crystal & case & functional & remark & result \\
\hline
Si(100)-(2×1):H with one H on each dimer atom & etch step (*Si)2(*SiH)SiH + HF(g) → (*Si)(*SiH)SiHF + *SiH (HF breaking the Si-Si back bond), surface area of 1.18 nm² per cell & ωB97M-V//r2SCAN+rVV10 with a CCSD(T) cluster correction & r2SCAN+rVV10 missed its lab check on barriers & Ea from the adsorbed state 1.98 eV; transition state energy with respect to the separated reactants 1.81 eV; reverse activation energy 2.23 eV; overall energy barrier (largest energy rise from any state to any later state) 1.98 eV \\
non-crystalline TiO2 with 4.1 surface OH groups per square nanometer & reaction O-H* + Ru(dmbd)(CO)3 → O-Ru(CO)3(dmbd·H)* (Ru(dmbd)(CO)3 = tricarbonyl(2,3-dimethylbutadiene)ruthenium), A = 1.46 nm² per cell & ωB97M-V//r2SCAN+rVV10 & r2SCAN+rVV10 missed its lab check on barriers; a lower path may exist; its electronic state is in doubt; one patch of a glass that a learned potential made & activation barrier relative to the adsorbed state 0.94 eV \\
hydrogen-passivated (2×1) reconstruction of the silicon (001) surface, outside the reaction site & reaction C2H4(g) → C2H4* (addition to dangling bonds; one C atom bonds to each site) at the two atoms of one dimer (bare Ge and bare Ge), A = 2.36 nm² per surface cell & RPBE//r2SCAN+rVV10 & r2SCAN+rVV10 missed its lab check on barriers & Ea from the adsorbed state 0.26 eV; ETS relative to separated reactants 0.18 eV; reverse activation energy 0.97 eV \\
non-crystalline SiO2 with 4.1 surface OH groups per square nanometer & reaction O-H* + SiMe2(NMe2)2 → O-SiMe2(NMe2)* + HNMe2 (SiMe2(NMe2)2 = bis(dimethylamino)dimethylsilane), A = 1.45 nm² per cell & rev-vdW-DF2//r2SCAN+rVV10 & r2SCAN+rVV10 missed its lab check on barriers; one patch of a glass that a learned potential made; the slab has a lower form & activation barrier relative to the adsorbed state 0.55 eV; ETS relative to the separated reactants -0.68 eV \\
Cu2O(100) with 5.6 bridging OH/nm² (model of native copper oxide) & reaction O-H* + butanal → O-(butanal·H)*, A = 1.43 nm² per cell & HSE06-D3(BJ)//r2SCAN+rVV10 & r2SCAN+rVV10 missed its lab check on barriers & activation barrier relative to the adsorbed state 1.52 eV; ETS relative to the separated reactants 0.76 eV \\
TiN(111) ending in a complete oxygen layer at the would-be nitrogen sites, with every third O atom bonded to H & reaction O-[C5H13O2Si]* + MoO2Cl2 → O-MoO2Cl* + [C5H13O2Si]Cl at a full inhibitor layer of trimethoxy(propyl)silane (bound by Si(nPr)(OMe)3 + H* → SiC5H13O2* + CH4O; 1.8 per nm²), A = 1.62 nm² per cell & rev-vdW-DF2//r2SCAN+rVV10 & not checked against measurements; a surface atom is drawn up, over an unknown barrier; from a constrained structure, not a true saddle; other bonds change too; the adsorbed precursor is ionized, so this holds only at about one per cell & activation barrier relative to the adsorbed state 1.09 eV \\
Al2O3(0001) (α phase, bare surface) & etch step *OH + *OH → *O + H2O(g) (H2O forming from OH and a neighbouring OH; once the site has reacted with 2 HCl), surface area of 1.37 nm² per cell & RPBE//r2SCAN+rVV10 & not checked against measurements; the initial surface may have a lower form & activation energy barrier 1.13 eV; reverse activation barrier relative to the adsorbed products 0.04 eV; overall barrier height with desorption, max(Ej − Ei) for state j after state i 1.61 eV \\
bare Mo(110) slab & reaction Zr(NMe2)4 → C8H23N4Zr* + H* (by C-H scission; Zr(NMe2)4 = tetrakis(dimethylamido)zirconium), A = 1.12 nm² per cell & RPBE//r2SCAN+rVV10 & r2SCAN+rVV10 missed its lab check on barriers; crowded by its periodic images & activation barrier relative to the adsorbed state 0.48 eV; ETS relative to the separated reactants 0.28 eV \\
amorphous HfO2 with 6.7 OH per nm² & reaction GeH4 → GeH3* + H* (with the H going to the surface's O), 1.19 nm² cell & optB88-vdW//r2SCAN+rVV10 & r2SCAN+rVV10 missed its lab check on barriers; one patch of a glass that a learned potential made; other bonds change too & activation barrier relative to the adsorbed state 0.93 eV; ETS relative to the separated reactants 0.49 eV \\
β-Si3N4(0001) with surface densities of 6.0 OH/nm² and 6.0 NH/nm² & etch step (*N)2(*NH)SiF + HF(g) + H2O(g) → (*N)(*NH)SiF2 + *NH + H2O(g) (HF breaking the Si-N back bond (to *N), with H2O as the proton's relay), surface area of 1.50 nm² per cell & rev-vdW-DF2//r2SCAN+rVV10 & r2SCAN+rVV10 missed its lab check on barriers; the surface is metastable, as it has a lower form & Ea from the adsorbed state 1.20 eV; transition state energy with respect to the separated reactants 0.12 eV; reverse activation barrier relative to the adsorbed products 0.52 eV \\
amorphous Hf2Si2O5N2 & reaction Hf-O + H2O → Hf-OH + H-O of one molecule with one Hf-O bond, at the bond with the lowest transition state found & r2SCAN on r2SCAN+rVV10 geometries & barely checked against measurements; a learned potential made the glass; probably about 0.2 eV too low, to judge by coupled cluster on molecules; the search is unsure in glasses with a metal; the attacked bond doesn't fully break & barrier to reaction from the molecule's energetically most favourable state beside the bond 0.79 eV \\
H-terminated GaN(0001) & reaction H* + H* → H2(g) (recombinative desorption) at two neighbouring top atoms (Ga-H and Ga-H), 0.75 ML H coverage, 1.05 nm² surface cell & r2SCAN+rVV10 & this method missed its lab check on barriers & barrier height 2.55 eV; Ea,rev (from adsorbed products) 0.36 eV \\
otherwise H-covered 4H-SiC(000-1) with bilayer steps & reaction C2H4(g) → C2H4* (addition to dangling bonds; one C atom bonds to each site) at an atom of a step's edge and a top atom bonded to it (bare Si and bare C), 2.62 nm² cell & HSE06-D3(BJ)//r2SCAN+rVV10 & r2SCAN+rVV10 missed its lab check on barriers & Ea from the adsorbed state 0.10 eV; ETS relative to separated reactants -0.33 eV; reverse activation energy 2.29 eV; overall activation energy, largest rise from any state to a later one 0.10 eV \\
otherwise clean Si(001)-2×1 with one Sb atom as the first atom's dimer partner & reaction Cl* + H* → HCl(g) (recombinative desorption) at neighbouring atoms of two dimers in one row (Si-Cl and Si-H), A = 2.36 nm² per surface cell & rev-vdW-DF2//r2SCAN+rVV10 & r2SCAN+rVV10 missed its lab check on barriers; the saddle may be that of another motion & barrier height 2.43 eV; Eb,rev from an intermediate state 0.11 eV; overall kinetic barrier for reaction and desorption (largest cumulative climb between any state and a later one) 2.73 eV \\
hydroxylated bixbyite In2O3(111), with 3.4 bridging OH per nm² & reaction OH* + MeSO3H → O3SMe* + H2O (surface group's replacement), 1.78 nm² cell & r2SCAN+rVV10 & not checked against measurements; a barrierless path may exist; a higher saddle may lie on the way; a lower path may exist; the product isn't quite the equation's; the saddle covers only a later part of the step & activation energy relative to the initial point of the path 0.13 eV; ETS relative to separated reactants -2.23 eV; Ea,rev (from adsorbed products) 0.35 eV; overall kinetic barrier for reaction and desorption (largest cumulative climb between any state and a later one) 1.05 eV \\
W(110) whose terrace holds 3.5 Br atoms per nm² & etch step *WBr3 + *Br → WBr4(g) (the W is an adatom, and takes Br from the terrace), surface area of 1.13 nm² per cell & r2SCAN+rVV10 & not checked against measurements; the initial surface has a lower form; the products lie above the transition state; the saddle covers only part of the step; the saddle may be that of another motion & activation energy barrier 0.13 eV \\
amorphous Ta2O5 & reaction Ta-O + H2O → Ta-OH + H-O of one molecule with one Ta-O bond, at the bond with the lowest transition state found & rev-vdW-DF2 on r2SCAN+rVV10 geometries & barely checked against measurements; a learned potential made the glass; probably about 0.2 eV too low, to judge by coupled cluster on molecules; the search is unsure in glasses with a metal; the attacked bond doesn't fully break; includes the molecule's move from another atom, where it may react more easily & barrier to reaction from the molecule's energetically most favourable state beside the bond 0.32 eV \\
Ge(110), with one H on each top Ge atom & etch step (*Ge)(*GeH)2GeH + H2O(g) + NH3(g) → (*Ge)(*GeH)2Ge(OH) + H2(g) + NH3(g) (H2O replacing H, with NH3 as the proton's relay), 1.36 nm² cell & HSE06-D3(BJ)//r2SCAN+rVV10 with a ωB97M-V cluster correction & r2SCAN+rVV10 missed its lab check on barriers & Ea (from the adsorbed state) 1.83 eV; TS energy relative to isolated reactants 1.27 eV; Ea,rev (from adsorbed products) 1.55 eV \\
amorphous Na2Si2O5 & reaction Si-O + H2O → Si-OH + H-O of one molecule with one Si-O bond, at one 1.67 Å bond picked for a low product, with the attacked Si bonded to 4 O, and the leaving O to 2 Si and 1 Na at angles of 92° and 150° to the bond & PBE0-D3(BJ) on r2SCAN+rVV10 geometries & barely checked against measurements; a learned potential made the glass; other bonds change too; probably about 0.2 eV too low, to judge by coupled cluster on molecules; the search is unsure in glasses with a metal; includes the molecule's move from another atom, where it may react more easily & barrier to reaction from the molecule's energetically most favourable state beside the bond 0.78 eV \\
a-MoO3 surface (4.1 OH nm⁻²) representing the native oxide of molybdenum & reaction Ru(chd)(CO)3 → Ru(chd)(CO)2* + CO (Ru(chd)(CO)3 = tricarbonyl(1,3-cyclohexadiene)ruthenium), A = 1.46 nm² per cell & optB88-vdW//r2SCAN+rVV10 & r2SCAN+rVV10 missed its lab check on barriers; an electron probably moves on adsorption; from a constrained structure, not a true saddle; one patch of a glass that a learned potential made & activation barrier relative to the adsorbed state 0.94 eV \\